DFT results

We ran DFT (r2SCAN) on chalcopyrite BeSiN$_{2}$ and found that its m*$_{DOS}$,e is 0.39 m_0, its valence-band DOS effective mass is 4.58 m_0, its minimum energy separation to the next conduction band for states near the CBM is 0.00 eV, its lightest principal electron mass is 0.31 m_0, its maximum directional electron effective mass is 0.54 m_0 and its energy separation between the CBM and the opposite-spin conduction band edge is 0.00 eV.
When Li$_{2}$HgCl$_{4}$ (Imma, No. 74) is calculated with r2SCAN+rVV10, the m*$_{DOS}$,e is 0.44 m_0, the valence-band DOS effective mass is 1.66 m_0, the minimum energy separation to the next conduction band for states near the CBM is 0.30 eV, the lightest principal electron mass is 0.45 m_0, the maximum directional electron effective mass is 0.46 m_0 and the energy separation between the CBM and the opposite-spin conduction band edge is 0.00 eV.
When Li$_{3}$Zn$_{2}$Be$_{2}$Al$_{3}$S$_{10}$ (Pna2$_{1}$, No. 33) is calculated with DFT (r2SCAN), the m*$_{DOS}$,e is 0.44 m_0, the valence-band DOS effective mass is 2.28 m_0, the minimum energy separation to the next conduction band for states near the CBM is 0.00 eV, the lightest principal electron mass is 0.28 m_0, the maximum directional electron effective mass is 0.72 m_0 and the energy separation between the CBM and the opposite-spin conduction band edge is 0.00 eV.
When AlSbSiO$_{6}$ (P4$_{2}$nm, No. 102) is calculated with DFT (r2SCAN), the m*$_{DOS}$,e is 0.42 m_0, the valence-band DOS effective mass is 1.36 m_0, the minimum energy separation to the next conduction band for states near the CBM is 1.00 eV, the lightest principal electron mass is 0.41 m_0, the maximum directional electron effective mass is 0.44 m_0 and the energy separation between the CBM and the opposite-spin conduction band edge is 0.00 eV.
We ran r2SCAN+rVV10 on BaPr$_{2}$Sc$_{2}$O$_{7}$ (P4$_{2}$/mnm, No. 136) and found that its m*$_{DOS}$,e is 1.23 m_0, its valence-band DOS effective mass is 9.86 m_0, its minimum energy separation to the next conduction band for states near the CBM is 0.00 eV, its lightest principal electron mass is 0.56 m_0, its maximum directional electron effective mass is 15.08 m_0 and its energy separation between the CBM and the opposite-spin conduction band edge is 0.00 eV.
When GeSi2O6 (C2) is calculated with r2SCAN+rVV10, the m*$_{DOS}$,e is 0.51 m_0, the valence-band DOS effective mass is 10.46 m_0, the minimum energy separation to the next conduction band for states near the CBM is 3.65 eV, the lightest principal electron mass is 0.49 m_0, the maximum directional electron effective mass is 0.57 m_0 and the energy separation between the CBM and the opposite-spin conduction band edge is 0.00 eV.
When SbO(AsO4) (P212121) is calculated with r2SCAN, without spin-orbit coupling, at 300 K, the m*$_{DOS}$,e is 0.43 m_0 and the valence-band DOS effective mass is 12.93 m_0.
When B$_{2}$C$_{3}$N$_{6}$ (R-3c, No. 167) is calculated with a calculation of effective masses (r2SCAN on HSE06's structure, without spin-orbit coupling), the m*$_{DOS}$,e is 0.65 m_0, the valence-band DOS effective mass is 4.85 m_0, the average effective mass of holes is 1.89 m_0, the minimum energy separation to the next conduction band for states near the CBM is 0.13 eV, the lightest principal electron mass is 0.29 m_0 and the maximum directional electron effective mass is 3.56 m_0.
We ran r2SCAN, without spin-orbit coupling, at 300 K on Y2GeO5 (C2/c) and found that its m*$_{DOS}$,e is 0.48 m_0 and its valence-band DOS effective mass is 7.24 m_0.
We ran a calculation of effective masses (r2SCAN on HSE06's structure, without spin-orbit coupling) on Bi$_{2}$Si$_{3}$O$_{9}$ (P6$_{3}$/m, No. 176) and found that its m*$_{DOS}$,e is 0.98 m_0, its valence-band DOS effective mass is 2.47 m_0, its average effective mass of holes is 2.38 m_0, its minimum energy separation to the next conduction band for states near the CBM is 0.83 eV, its lightest principal electron mass is 0.49 m_0 and its maximum directional electron effective mass is 1.46 m_0.
We ran r2SCAN+rVV10 on ilmenite-type MgGeO3 (R-3) and found that its m*$_{DOS}$,e is 0.36 m_0, its valence-band DOS effective mass is 10.66 m_0, its minimum energy separation to the next conduction band for states near the CBM is 2.87 eV, its lightest principal electron mass is 0.35 m_0, its maximum directional electron effective mass is 0.40 m_0 and its energy separation between the CBM and the opposite-spin conduction band edge is 0.00 eV.
We ran r2SCAN+rVV10 on BeTe (F-43m, No. 216) and found that its m*$_{DOS}$,e is 1.02 m_0, its valence-band DOS effective mass is 1.39 m_0, its minimum energy separation to the next conduction band for states near the CBM is 0.66 eV, its lightest principal electron mass is 0.37 m_0, its maximum directional electron effective mass is 0.37 m_0 and its energy separation between the CBM and the opposite-spin conduction band edge is 0.00 eV.